Within OFR2, BaSrMg4Ag6 [P6/mmm] (+1.5% biaxial strain in the (10-10) plane) is found to have an electronic density of states near the Fermi level (within about 0.4 eV) of 0.469 states/eV per atom.
La2AsBi [R-3m] was studied in HSE06 hybrid DFT, where its lowest Γ-point phonon frequency excluding acoustic modes (imaginary reported as negative) equals 89.54 1/cm.
Within DFT-LDA, ordered SnS₁.₅Te₀.₅ [P3̄m1, No. 164] is found to have a calculated energy gap of 0.38 eV.
tin scandium selenide (SnSc₄Se₇) [P3̄m1, No. 164] was studied in vdW-DF2, where its atomic volume equals 27.3 Å³ per atom.